Crystal	Symmetry	Case	Theory	Remark	Result
Mo3ReS8	Imm2	neutral Re_Mo defect (site 1 of 2), 24-atom supercell	r2SCAN+D3(BJ)	doubtful	density of states within about 0.4 eV of the Fermi energy 0.349 states/eV per atom
C49 HfSi2	Cmcm	-	r2SCAN	-	density of states within about 0.4 eV of the Fermi energy 0.222 states/eV per atom
Si5CGe4	I-4m2	Ga_Si defect (site 3 of 3), Ga doping level: 10%	r2SCAN	doubtful	density of states within about 0.4 eV of the Fermi energy 0.127 states/eV per atom
vanadium diselenide	P-3m1	As_Se defect, +1.5% (0001) epitaxial strain, dopant fraction 1/16	LDA	-	density of states within about 0.4 eV of the Fermi energy 0.719 states/eV per atom; spin polarisation near the Fermi level 0.46 %; highest spin moment of any atom 0.068 μ_B
Pt	Fm-3m	Cu substituting for Pt, 1 in 27	PBE	-	density of states within about 0.4 eV of the Fermi energy 1.461 states/eV per atom
WSiC2	P63mc	-	PBE	-	density of states within about 0.4 eV of the Fermi energy 0.440 states/eV per atom
TiNb3Al2C2	P3m1	Zn_Al defect (next to 6 Al, 3 Nb and 3 Ti), sublattice concentration 1/8	PBEsol	-	density of states within about 0.4 eV of the Fermi energy 0.376 states/eV per atom
Hf4CN3	Pm-3m	neutral V_Hf defect (next to 6 N), 32-atom supercell	PBEsol	-	density of states within about 0.4 eV of the Fermi energy 0.222 states/eV per atom
Pt2GeSi	Pmc21	Sb substituting for Ge, 1 in 8	PBE	-	density of states within about 0.4 eV of the Fermi energy 0.270 states/eV per atom
TaNb2CN2	Immm	-	vdW-DF-cx	-	density of states within about 0.4 eV of the Fermi energy 0.434 states/eV per atom
GaTi	R-3m	-	PBE	-	density of states within about 0.4 eV of the Fermi energy 1.182 states/eV per atom
SnSi2Ge3	P3m1	-	MS2	-	density of states within about 0.4 eV of the Fermi energy 0.057 states/eV per atom